Simulation summary

crystal, method, remark, harmonic heat capacity at 100 K [J g⁻¹ K⁻¹], harmonic heat capacity at 150 K [J g⁻¹ K⁻¹], harmonic heat capacity at 200 K [J g⁻¹ K⁻¹], harmonic heat capacity at 250 K [J g⁻¹ K⁻¹], harmonic heat capacity at room temperature [J g⁻¹ K⁻¹], harmonic heat capacity at 400 K [J g⁻¹ K⁻¹]
"amorphous zinc gallium silicon tin oxide (Ga/(Zn+Ga+Si+Sn) = 0.24, Si/(Zn+Ga+Si+Sn) = 0.21, Sn/(Zn+Ga+Si+Sn) = 0.15)", r²SCAN+rVV10, a learned potential made the glass, 0.216, 0.315, 0.392, 0.451, 0.496, 0.558
"amorphous SiBAlON (26.4 at.% Si, 7.4 at.% B, 3.4 at.% Al, 50.2 at.% O and 12.6 at.% N)", r²SCAN+rVV10, a learned potential made the glass, 0.249, 0.404, 0.539, 0.655, 0.754, 0.906